{"formula": "TaNiGa (11-20) surface", "sg": "P-6m2", "case": "4.1 Å film", "xc": "PBEsol+DMFT", "maximum dynamically screened moment of a d shell in the paramagnetic state [μB]": 0.091, "maximum short-time (τ = 0) d-shell moment [μB]": 1.051, "m*/m_band": 1.128}
{"formula": "glaserite-type Rb₃NaRu₂O₈", "xc": "PBEsol+DMFT", "maximum dynamically screened moment of a d shell in the paramagnetic state [μB]": 1.285, "maximum short-time (τ = 0) d-shell moment [μB]": 1.960}
{"formula": "Co₃PtNi₂ (100) surface", "sg": "C2/m", "case": "11.4 Å film", "xc": "PBEsol+DMFT", "maximum dynamically screened moment of a d shell in the paramagnetic state [μB]": 1.579, "maximum short-time (τ = 0) d-shell moment [μB]": 1.887, "m*/m_band": 3.212}
{"formula": "Sc₃MnS₆", "sg": "R3", "xc": "PBEsol+DMFT", "remark": "doubtful: the run may have ended in a false, metastable or unconverged electronic or spin state", "maximum dynamically screened moment of a d shell in the paramagnetic state [μB]": 4.025, "maximum short-time (τ = 0) d-shell moment [μB]": 4.134}
{"formula": "MgLaPd2Ge2", "case": "(10-10) film, about 8 Å thick (on the ordered crystal's own axes), with Ag for the outermost Pd", "xc": "PBEsol+DMFT", "maximum dynamically screened moment of a d shell in the paramagnetic state [μB]": 0.025, "maximum short-time (τ = 0) d-shell moment [μB]": 0.711, "m*/m_band": 1.003}
{"formula": "MnAl5", "sg": "P-62m", "xc": "PBEsol+DMFT", "maximum dynamically screened moment of a d shell in the paramagnetic state [μB]": 0.366, "maximum short-time (τ = 0) d-shell moment [μB]": 2.025, "m*/m_band": 1.360}
{"formula": "Hf₃Mn₈Al", "sg": "P3m1", "case": "neutral Hf vacancy (next to 4 Hf and 12 Mn), 36-atom cell", "xc": "PBEsol+DMFT", "maximum dynamically screened moment of a d shell in the paramagnetic state [μB]": 0.685, "maximum short-time (τ = 0) d-shell moment [μB]": 2.156}
{"formula": "clausthalite (PbSe)", "case": "Ru-for-Pb substitution, 1 in 16", "xc": "PBEsol+DMFT", "maximum dynamically screened moment of a d shell in the paramagnetic state [μB]": 0.000, "maximum short-time (τ = 0) d-shell moment [μB]": 1.148}